Calculated properties

Within DFT (LDA), HfZrTi$_2$Se$_8$ in P3m1, no. 156 (+2% (0001) biaxial strain) is found to have a density of states within about 0.4 eV of the Fermi level of 0.367 states/eV per atom.
Mo2CrN3 in R32 was studied in DFT-PBEsol, where its density of states within about 0.4 eV of the Fermi level equals 0.627 states/eV per atom and its energy relative to the R-3 order equals 6.791 meV/atom.
Within DFT (r2SCAN), Ta$_3$AlC$_2$ in P6$_3$/mmc, no. 194 is found to have a density of states within about 0.4 eV of the Fermi level of 0.174 states/eV per atom.
Within DFT (LDA), Mn$_3$FeNi$_{12}$ in P4/mmm, no. 123 is found to have a density of states within about 0.4 eV of the Fermi level of 1.051 states/eV per atom, a spin polarisation near the Fermi level of 11.48 % and a largest spin moment on one atom of 2.810 μB.
Nb$_5$V$_2$C$_3$N$_4$ in Imm2, no. 44 (+1.2% (001) biaxial strain) was studied in DFT-PBEsol, where its density of states within about 0.4 eV of the Fermi level equals 0.556 states/eV per atom, its energy relative to the unstrained cell equals 5.115 meV/atom and its mean in-plane stress, positive in tension equals 6.993 GPa.
Pd2GeSi in Cm was studied in DFT (r2SCAN), where its density of states within about 0.4 eV of the Fermi level equals 0.243 states/eV per atom.
ZrMo$_3$S$_8$ in Pmm2, no. 25 (+1.2% (010) biaxial strain) was studied in PBE+D3(BJ) (remark: doubtful: the average over energy may be far from the value at the Fermi level itself, and can even change the other way), where its density of states within about 0.4 eV of the Fermi level equals 0.306 states/eV per atom.
Within DFT-PBEsol, Ru$_5$Pt in Pmmn, no. 59 (+1.5% (001) biaxial strain) is found to have a density of states within about 0.4 eV of the Fermi level of 0.965 states/eV per atom, an energy relative to the unstrained cell of 12.21 meV/atom and a mean in-plane stress, positive in tension of 9.553 GPa.